crystal; symmetry; system; theory; remark; result; measured
Al₇BN₈; Cm; interstitial Mg atom (Mgᵢ), chemically ordered alloy; r²SCAN with HSE06 band edges; "a lower state may be missing; the guest may have taken a host atom's site; the carriers may be the host's own; the host's gap may be too narrow"; "(+2/+1) CTL above the VBM 2.90 eV; (+2/+1) CTL below the CBM 2.19 eV; (+1/0) CTL above the VBM 3.17 eV; (+1/0) CTL below the CBM 1.91 eV"; -
zinc blende SeZn; -; Cr-on-Zn substitution (Cr_Zn); r²SCAN with HSE06 band edges; "less sure for a partly filled d or f shell; the host's gap may be too narrow; this method missed its lab check"; "(+1/0) CTL above the VBM 0.82 eV; (+1/0) CTL below the CBM 1.60 eV; (0/−1) CTL above the VBM 2.03 eV; (0/−1) CTL below the CBM 0.39 eV"; SeZn (F-43m): defect level above the valence band = 0.46 eV (for Cr, donor (0/+), substitutional on cation site), defect level above the valence band = 0.44 eV (for Cr, single donor (0/+)), defect level above the valence band = 2.26 eV (for Cr, acceptor (-/0), substitutional on cation site), defect level above the valence band = 2.1 eV (for Cr, acceptor (-/0), substitutional on cation site)
monoclinic HfO₂; -; Ni-on-Hf substitution (Ni_Hf), μ_tot(q = -1) = 1 μB, μ_tot(q = -2) = 2 μB; r2SCAN meta-GGA; "the spin is unsure; this method missed its lab check"; "(−1/−2) CTL above the VBM 1.20 eV; (−1/−2) CTL below the CBM 3.38 eV"; -
Re on Hf's site beside a vacancy of S in free-standing monolayer 1T-HfS2; -; -; r²SCAN+rVV10+SOC; such values missed their lab check; "(+2/+1) CTL above the VBM 0.51 eV; (+2/+1) CTL below the CBM 1.05 eV; (+2/+1) transition level referenced to vacuum -6.13 eV; (+1/0) CTL above the VBM 0.88 eV; (+1/0) CTL below the CBM 0.69 eV; (+1/0) transition level referenced to vacuum -5.77 eV"; -
Au on Se's site in free-standing monolayer 1T-PtSe2; -; -; r²SCAN+rVV10+SOC; such values missed their lab check; "(+1/0) CTL above the VBM 0.59 eV; (+1/0) CTL below the CBM 0.81 eV; (+1/0) transition level referenced to vacuum -5.16 eV; (0/−1) CTL above the VBM 1.43 eV; (0/−1) CTL below the CBM -0.03 eV; (0/-1) transition level referenced to vacuum -4.32 eV"; -
sinoite (N₂OSi₂); -; interstitial Ta atom (Taᵢ); r²SCAN with HSE06 band edges; "a lower state may be missing; spin-orbit coupling matters here, and is left out; less sure for a partly filled d or f shell; a charge may not be stable; an unsure finite-size correction; the carriers may be the host's own; the host's gap may be too narrow"; "(+4/+3) CTL above the VBM 0.27 eV; (+4/+3) CTL below the CBM 6.35 eV"; -
sapphire (Al₂O₃); -; Rh-on-Al substitution (Rh_Al), μ_tot(q = +1) = 1 μB, μ_tot(q = 0) = 0 μB; HSE06 hybrid DFT; -; "(+1/0) CTL above the VBM 1.60 eV; (+1/0) CTL below the CBM 6.51 eV"; -
Hf_W-V_S defect pair in a free-standing 2H-WS₂ monolayer; -; -; HSE06 hybrid DFT; such values missed their lab check; "(0/−1) CTL above the VBM 0.84 eV; (0/−1) CTL below the CBM 1.52 eV; (0/-1) transition level referenced to vacuum -5.27 eV; (−1/−2) CTL above the VBM 1.83 eV; (−1/−2) CTL below the CBM 0.53 eV; (-1/-2) transition level referenced to vacuum -4.29 eV"; -
2H-MoSe2; P63/mmc; Sb on Se's site; DD-RSH-CAM; "may be too deep; this method missed its lab check"; "(0/−1) CTL above the VBM 0.18 eV; (0/−1) CTL below the CBM 1.20 eV"; -
substitutional defect In_Sn in an unsupported 1T-SnS₂ sheet one monolayer thick; -; -; r²SCAN+rVV10; "the same atoms are lower as another defect; such values missed their lab check"; "(+2/+1) CTL above the VBM -0.61 eV; (+2/+1) CTL below the CBM 2.56 eV; (+2/+1) transition level referenced to vacuum -7.72 eV"; -
wurtzite GaN; -; Ti-on-Ga substitution (Ti_Ga); DD-RSH-CAM; "less sure for a partly filled d or f shell; this method missed its lab check"; "(+1/0) CTL above the VBM 3.26 eV; (+1/0) CTL below the CBM 0.38 eV"; -
Mg atom inserted into amorphous Al₂O₃; -; average of the lowest-energy sites of the cells; r²SCAN+rVV10 on r²SCAN geometries; "not checked against measurements; a learned potential made the glass; charge or spin leaves the guest in some cells; a charge between them is left out, as it didn't stay on the guest"; (+2/0) CTL above the VBM 3.51 eV; -